Q: What does r2SCAN meta-GGA give for La6BiAsO12 (space group R-3)?
A: The density is 6.266 g/cm³, the mean distance to the nearest neighbour is 2.308 Å, the lattice constant a is 10.33 Å, the lattice constant c is 11.26 Å, the mean distance from Bi to its 6 nearest neighbours is 2.392 Å and the mean distance from As to its 6 nearest neighbours is 2.199 Å.

Task: estimate the DFT (PBEsol) result for Ag1 Au1 Cl1 I1 (space group No. 8).
Answer: density 5.916 g/cm³, mean distance to the nearest neighbour 2.405 Å, lattice constant a 7.938 Å, lattice constant b 5.062 Å, lattice constant c 6.529 Å and β of the conventional cell 91.47 °

Q: What does r2SCAN meta-GGA give for C6 Si1 Sn3 (space group No. 160)?
A: The density is 5.764 g/cm³, the mean distance to the nearest neighbour is 1.809 Å, the lattice constant a is 3.329 Å, the lattice constant c is 41.10 Å and the mean distance from the C site to its 4 nearest neighbours is 1.965 Å.

Task: estimate the r2SCAN meta-GGA result for intermetallic Mg2Al5In (space group No. 21).
Answer: density 3.366 g/cm³, mean distance to the nearest neighbour 2.905 Å, lattice constant a 5.892 Å, lattice constant b 8.444 Å, lattice constant c 5.917 Å and mean distance from In to its 12 nearest neighbours 2.978 Å

Task: estimate the r2SCAN meta-GGA result for Be1 Cd2 S1 Se2 (space group No. 156).
Answer: density 4.960 g/cm³, mean distance to the nearest neighbour 2.378 Å, lattice constant a 4.031 Å, lattice constant c 10.09 Å and mean distance from the Be site to its 4 nearest neighbours 2.329 Å

Task: estimate the r2SCAN meta-GGA result for lead monoxide (PbO) (space group No. 87).
Answer: density 7.768 g/cm³, mean distance to the nearest neighbour 2.222 Å, lattice constant a 10.47 Å, lattice constant c 3.484 Å and mean distance from the Pb site to its 4 nearest neighbours 2.531 Å
In experiments on PbO (phase not stated), the density is 9.53 g/cm³.

Q: What does r2SCAN meta-GGA give for yttrium tantalum nitride (YTaN2) (space group No. 194)?
A: The density is 10.26 g/cm³, the mean distance to the nearest neighbour is 2.269 Å, the lattice constant a is 3.172 Å, the lattice constant c is 11.07 Å and the mean distance from the Y site to its 6 nearest neighbours is 2.350 Å.

Task: estimate the r2SCAN+rVV10 result for Hf2 S3 Te1 (space group No. 156).
Answer: density 6.518 g/cm³, mean distance to the nearest neighbour 2.598 Å, lattice constant a 3.709 Å, lattice constant c 12.42 Å and mean distance from the Hf site to its first shell of neighbours 2.547 Å

Task: estimate the r2SCAN meta-GGA result for rock-salt zinc(II) oxide (-1.5% uniaxial strain parallel to [001]).
Answer: density 6.923 g/cm³, mean distance to the nearest neighbour 2.107 Å, shortest distance from O to its first shell of neighbours 2.107 Å, longest distance from O to its first shell of neighbours 2.152 Å and mean transverse strain 0.602 %
When unstrained ZnO (rock salt, Fm-3m) is measured, the density is 6.91 g/cm³.

Q: What does r2SCAN meta-GGA give for Hg2Cd2SeTe3 (space group Amm2)?
A: The density is 6.682 g/cm³, the mean distance to the nearest neighbour is 2.755 Å, the lattice constant a is 4.584 Å, the lattice constant b is 9.164 Å, the lattice constant c is 12.87 Å and the mean distance from the Hg site to its 4 nearest neighbours is 2.808 Å.

Q: What does HSE06 hybrid DFT give for sodium cesium iodide (Na4CsI5) (space group No. 71)?
A: The density is 3.580 g/cm³, the mean distance to the nearest neighbour is 3.242 Å, the lattice constant a is 4.676 Å, the lattice constant b is 7.091 Å, the lattice constant c is 24.04 Å and the mean distance from the Cs site to its 6 nearest neighbours is 3.666 Å.

Q: What does r2SCAN meta-GGA give for Ca1 Ge1 Se4 Zn1 (space group No. 82)?
A: The density is 4.205 g/cm³, the mean distance to the nearest neighbour is 2.454 Å, the lattice constant a is 6.627 Å, the lattice constant c is 8.882 Å and the mean distance from the Ca site to its 4 nearest neighbours is 2.907 Å.

Task: estimate the DFT (PBEsol) result for potassium manganese hydride (K2MnH5) (space group No. 123) (remark: not the ground state).
Answer: density 1.881 g/cm³, mean distance to the nearest neighbour 1.953 Å, lattice constant a 5.848 Å, lattice constant c 3.567 Å and mean distance from the Mn site to its 6 nearest neighbours 1.704 Å

Task: estimate the r2SCAN meta-GGA result for intermetallic Ca2In (space group No. 139).
Answer: density 3.246 g/cm³, mean distance to the nearest neighbour 3.310 Å, lattice constant a 3.818 Å and mean distance from the Ca site to its 12 nearest neighbours 3.707 Å

Task: estimate the r2SCAN meta-GGA result for intermetallic TaAuAl (space group No. 107).
Answer: density 13.62 g/cm³, mean distance to the nearest neighbour 2.732 Å, lattice constant a 2.975 Å, lattice constant c 11.15 Å and mean distance from the Ta site to its 12 nearest neighbours 2.903 Å

Task: estimate the r2SCAN meta-GGA result for HfTa3Ti6Ir2 (space group R3m).
Answer: density 11.36 g/cm³, mean distance to the nearest neighbour 2.701 Å, lattice constant a 5.349 Å, lattice constant c 24.67 Å, mean distance from Ta to its 16 nearest neighbours 3.105 Å and mean distance from Hf to its 16 nearest neighbours 3.124 Å

Task: estimate the r2SCAN+D3(BJ) result for tantalum niobium sulfide (Ta2NbS6) (space group No. 8).
Answer: density 6.144 g/cm³, mean distance to the nearest neighbour 2.465 Å, lattice constant a 5.756 Å, lattice constant b 9.970 Å, lattice constant c 6.391 Å and β of the conventional cell 107.5 °

Task: estimate the HSE06 hybrid DFT result for Rh2SbAsSe2 (space group P21).
Answer: density 8.353 g/cm³, mean distance to the nearest neighbour 2.490 Å, lattice constant a 6.060 Å, lattice constant b 6.061 Å, lattice constant c 6.068 Å and β of the conventional cell 91.09 °

Task: estimate the r2SCAN meta-GGA result for Ba2 S2 Se2 Zr1 (space group No. 139).
Answer: density 4.757 g/cm³, mean distance to the nearest neighbour 2.769 Å, lattice constant a 4.993 Å, lattice constant c 16.46 Å and mean distance from the Zr site to its 6 nearest neighbours 2.569 Å

Task: estimate the r2SCAN meta-GGA result for Ta3Ti3Ge2Si (space group P-62m).
Answer: density 9.896 g/cm³, mean distance to the nearest neighbour 2.588 Å, lattice constant a 6.812 Å, lattice constant c 3.590 Å and mean distance from the Ta site to its 11 nearest neighbours 2.882 Å

Task: estimate the r2SCAN meta-GGA result for intermetallic LaYPd2 (space group No. 123).
Answer: density 7.937 g/cm³, mean distance to the nearest neighbour 3.059 Å, lattice constant a 3.576 Å, lattice constant c 7.207 Å and mean distance from the Pd site to its 13 nearest neighbours 3.264 Å

Task: estimate the r2SCAN meta-GGA result for Ga3 Rh3 Ti3 V1 W2 (space group No. 44) (remark: not the ground state).
Answer: density 10.13 g/cm³, mean distance to the nearest neighbour 2.664 Å, lattice constant a 4.387 Å, lattice constant b 13.17 Å, lattice constant c 6.128 Å and mean distance from V to its 8 nearest neighbours 2.684 Å

Task: estimate the r2SCAN meta-GGA result for magnesium zinc oxide (MgZn3O4) (space group No. 215) (-4.5% uniaxial strain parallel to [001]).
Answer: density 5.021 g/cm³, mean distance to the nearest neighbour 1.964 Å, shortest distance from O to its first shell of neighbours 1.957 Å, longest distance from O to its first shell of neighbours 1.977 Å and mean transverse strain 1.963 %

Q: What does r2SCAN meta-GGA give for intermetallic LaGaZn (space group No. 12)?
A: The density is 6.735 g/cm³, the mean distance to the nearest neighbour is 2.780 Å, the lattice constant a is 10.72 Å, the lattice constant b is 4.629 Å, the lattice constant c is 7.603 Å and the β of the conventional cell is 134.3 °.